Simulation summary

crystal & space group & method & lattice parameter a [angstrom] & cell length c [angstrom] & crystal density [g cm⁻³] & mean NN distance [angstrom] \\
\hline
Ba2InO3Br & P4/nmm & DFT-r2SCAN & 4.265 & 15.57 & 6.064 & 2.438 \\